Crystal & Functional & Remark & Result \\
\hline
hexagonal C(0001)/Te$_3$SeO$_8$(001) & r2SCAN+rVV10 & this method failed a lab check: work of separation & work of separation 0.261 J/m² \\
Pm-3n Nb3Au(100) on Pnma Ni2Si(100) & r2SCAN+rVV10 & - & work of separation 4.45 J/m²; shortest interatomic distance across the interface 2.49 angstrom; ΔΦ (film relative to the substrate) -0.805 eV \\